Formula & Functional & Remark & ΔE$_{seg}$ (reference: most stable solute site in bulk Mo, negative = segregation favored) [eV] \\
\hline
B diffusion along the Σ3 (110) twist grain boundary in bcc Mo & GGA-PBEsol & the same calculation in r2SCAN missed its lab check & -1.23 \\